Simulation summary

With DFT (PBEsol), we obtain for Al5InWO12 (P1) (+0.5% biaxial strain in the (001) plane) an electron band mass of 2.87 mₑ. With DFT (PBE), we obtain for BiMn2VO7 (Cm) (+1% biaxial strain in the (001) plane) an electron band mass of 0.87 mₑ. Calculations on triclinic In₄SeS₃ (P1, No. 1) (biaxially strained by +0.75% in the (001) plane) with PBE+D3(BJ) yield an electron band mass of 0.26 mₑ. With PBE+D3(BJ), we obtain for trigonal Mo₃WS₃Se₅ (P3m1, No. 156) (biaxially strained by -1.5% in the (0001) plane) an electron band mass of 0.48 mₑ. Calculations on rhombohedral AlGaIn₂O₆ (R3, No. 146) (-1% [0001] uniaxial strain) with revPBE yield an electron band mass of 0.24 mₑ. With DFT (PBE), we obtain for monoclinic Pb₆SSe₃Te₂ (Pm, No. 6) (remark: doubtful) an electron band mass of 0.13 mₑ. Calculations on monoclinic ZnMgSe₂ (Cm, No. 8) (+2.4% [001] uniaxial strain) with DFT (PBE) yield an electron band mass of 0.14 mₑ. With DFT (PBEsol), we obtain for hexagonal AlScLa₂O₆ (P6̄m2, No. 187) an electron band mass of 1.00 mₑ. With rVV10, we obtain for h-boron nitride (-1.5% [11̄00] uniaxial strain) an electron band mass of 0.55 mₑ. Calculations on orthorhombic SnSiO₄ (Pmmm, No. 47) with PBE+D3(BJ) yield an electron band mass of 0.23 mₑ. With WC, we obtain for tetragonal GaAl₂N₃ (I4/mmm, No. 139) an electron band mass of 0.46 mₑ. Calculations on orthorhombic Zn₆MgO₇ (Imm2, No. 44) (biaxially strained by +1% in the (001) plane) with PBE+D3(BJ) yield an electron band mass of 0.18 mₑ. Calculations on tetragonal NbTaNa₂O₆ (P4/mmm, No. 123) with DFT (PBEsol) (remark: doubtful) yield an electron band mass of 0.40 mₑ. Calculations on monoclinic V₃Bi₃N₈ (Pm, No. 6) with DFT (PBEsol) yield an electron band mass of 0.82 mₑ. Calculations on trigonal Al₂GaIn₃N₆ (P3m1, No. 156) (biaxially strained by +1.2% in the (112̄0) plane) with DFT (PBEsol) yield an electron band mass of 0.10 mₑ. With WC, we obtain for monoclinic SnGeSiO₆ (P2, No. 3) an electron band mass of 0.49 mₑ. Calculations on tetragonal VTaSc₂O₈ (I4̄, No. 82) (under biaxial strain of -3% in the (001) plane, other dimensions fixed) with DFT (r2SCAN) yield an electron band mass of 3.42 mₑ. Calculations on rhombohedral ZnGeTi₂O₆ (R3, No. 146) (biaxially strained by -2% in the (0001) plane) with DFT (PBE) yield an electron band mass of 1.60 mₑ. With DFT (r2SCAN), we obtain for orthorhombic Ti₂ZrBa₃O₉ (Pmm2, No. 25) (pressure: 1.5 GPa) an electron band mass of 0.81 mₑ. With DFT (PBEsol), we obtain for tetragonal TiHf₂Sr₃O₉ (P4/mmm, No. 123) an electron band mass of 0.67 mₑ. With SCAN, we obtain for Sc5In2N7 (C2/m) an electron band mass of 0.42 mₑ. Calculations on rhombohedral AlScGaInO₆ (R3, No. 146) with DFT (PBEsol) yield an electron band mass of 0.35 mₑ. With DFT-LDA, we obtain for cubic perovskite calcium hafnate (pressure: 9 GPa) an electron band mass of 0.45 mₑ. Calculations on a sheet of Hf3Zr2S10 (+1.5% uniaxial strain along a shortest lattice vector, other dimensions held) with DFT (r2SCAN) (remark: doubtful) yield an electron band mass of 0.58 mₑ. Calculations on GeSnO4 (C2) with DFT (PBEsol) yield an electron band mass of 0.50 mₑ. With DFT (PBE), we obtain for trigonal LiNaS₂ (P3m1, No. 156) (biaxially strained by +1% in the (0001) plane) an electron band mass of 0.50 mₑ. Calculations on CdZnTe2 (Cm) (+1.5% biaxial strain in the (001) plane) with DFT (r2SCAN) yield an electron band mass of 0.10 mₑ. Calculations on ilmenite-type NiMnO₃ (+3% [11̄00] uniaxial strain) with DFT (r2SCAN) (remark: not the ground state; doubtful) yield an electron band mass of 1.73 mₑ. Calculations on trigonal Al₃P₂As (P3m1, No. 156) with DFT (PBEsol) yield an electron band mass of 0.32 mₑ. With LAK, we obtain for tetragonal Ti₃CaSr₂O₉ (P4/mmm, No. 123) (pressure: 3 GPa) an electron band mass of 0.61 mₑ. Calculations on cubic Na₆AsPO₈ (P23, No. 195) (pressure: 5 GPa) with mBJ yield an electron band mass of 0.74 mₑ. Calculations on a two-dimensional structure of MoCrO₆ (in-plane ε_xx = ε_yy = +0.5%) with DFT-LDA yield an electron band mass of 0.89 mₑ.